With PBEsol on r2SCAN geometries, we obtain for Ru-site Zn in amorphous Ru₅₀Ta₅₀ (unweighted average over sites) (remark: the same calculation in r2SCAN missed its lab check; a learned potential made the glass; only 2 sites gave a value; sites were chosen for an easy hop of the host's atom) an activation energy of the vacancy hop relative to Ru's own (barrier difference less binding) of -0.05 eV.